Calculated properties

[r2SCAN] Ge₅₃Te (110) [No. 216]: surface formation energy = 1.01 J/m^2
[r2SCAN] RbNb₃Mo₂O₁₄ (0001) [No. 164] (remark: may be polar): surface formation energy = 0.49 J/m^2
[r2SCAN+U] Sr3MnTi4O12 [P42/nmc], (110) surface: surface formation energy = 1.09 J/m^2
[r2SCAN] Y2Pd [I4/mcm], (110) surface: surface formation energy = 1.15 J/m^2
[r2SCAN+rVV10] gallium sesquitelluride (100) [No. 82]: surface formation energy = 0.63 J/m^2
[r2SCAN+rVV10] InI [Cmcm], (010) surface: surface formation energy = 0.21 J/m^2
[r2SCAN] LaIr₂Ga₃ (110) [No. 63]: surface formation energy = 1.37 J/m^2
[r2SCAN+rVV10] GeP₂N₄ (010) [No. 33]: surface formation energy = 1.38 J/m^2
[r2SCAN+rVV10] Cs₂Cu₃Au₃S₄ (11-20) [No. 164]: surface formation energy = 0.42 J/m^2
[r2SCAN+rVV10] Pb5Bi4Te5 [Imm2], (010) surface: surface formation energy = 0.34 J/m^2
[r2SCAN] MgMo₅Zn₄Al₁₀ (211) [No. 87]: surface formation energy = 2.07 J/m^2
[r2SCAN+rVV10] NaWS₃ (110) [No. 2]: surface formation energy = 0.24 J/m^2
[r2SCAN] Cu3Au-type Pt₃Pb (111): surface formation energy = 1.06 J/m^2
[r2SCAN+rVV10] Zr₆SiBr₁₂ (01-12) [No. 148]: surface formation energy = 0.26 J/m^2
[r2SCAN+rVV10] Ag2ZnSnTe2S2 [Fmm2], (102) surface: surface formation energy = 0.44 J/m^2
[r2SCAN] Cs₁₆Rb₈La₈H₄OF₄₂ (101) [No. 1]: surface formation energy = 0.27 J/m^2
[r2SCAN] AgTiRuO₆ (010) [No. 65]: surface formation energy = 0.56 J/m^2
[r2SCAN+rVV10] CsRb3Cd4Cl12 [Pm], (011) surface: surface formation energy = 0.34 J/m^2
[r2SCAN] La2PN [R-3m], (10-14) surface: surface formation energy = 0.55 J/m^2
[r2SCAN] Pd₈Ge (411) [No. 139]: surface formation energy = 1.51 J/m^2
[r2SCAN] CaHfZr₂C₂N₂ (0001) [No. 160]: surface formation energy = 2.08 J/m^2
[r2SCAN+rVV10] Ni₁₂In₆TaTe₁₂ (010) [No. 4], spin polarisation off: surface formation energy = 0.41 J/m^2
[r2SCAN+U+rVV10] copper dinitrate (001) [No. 92]: surface formation energy = 0.31 J/m^2
[r2SCAN] V₇Mn₆Fe₂ (102) [No. 10]: surface formation energy = 2.34 J/m^2
[r2SCAN] K₃Sr₂Ca₂Bi₃F₂₀ (110) [No. 38]: surface formation energy = 0.47 J/m^2
[r2SCAN] calcium monoselenide (20-21) [No. 194]: surface formation energy = 0.72 J/m^2
[r2SCAN+rVV10] Li₂PbTeO₆ (213) [No. 34] (remark: may be polar): surface formation energy = 1.25 J/m^2
[r2SCAN] RbInO₂ (100) [No. 33]: surface formation energy = 0.71 J/m^2
[r2SCAN+U+rVV10] PbCu2O4 [I41/a], (213) surface: surface formation energy = 1.40 J/m^2
[PBEsol] Be₂Co₄Al₂O₁₁ (110) [No. 15], spin polarisation off (remark: may be polar): surface formation energy = 1.98 J/m^2
[r2SCAN] tin(IV) oxide (210) [No. 61]: surface formation energy = 1.24 J/m^2
[r2SCAN] Rh4GeB [Pnma], (001) surface: surface formation energy = 1.65 J/m^2